Computed values

We ran r²SCAN on Rh6CrReAs8 [Cm] (remark: doubtful: it includes the strain energy of another functional's geometry) and found that its formation energy referenced to the Pm phases of Rh3ReAs4 and Rh3CrAs4 is -8.267 meV/atom.